DFT results

bare Mo(110) versus AlN(0001), with NH2 on three in four of the top Al atoms and NH3 on the rest, initial uptake of MoOCl4 with no inhibitor, precursor at 10 Pa by transition-state theory on r²SCAN+rVV10 (no better than guessing on published processes) (remark: this method missed its lab check on sticking probabilities; first steps on ideal surfaces, not a film's selectivity; this approach missed its lab check on selectivity; uptake on Mo(110) may be too high) -> log10 of the uptake rate on Mo(110) over that on AlN (250 °C) 4.1, log10 of the uptake rate on Mo(110) over that on AlN (400 °C) 4.3, log10 of the uptake rate on Mo(110) over that on AlN (550 °C) 4.3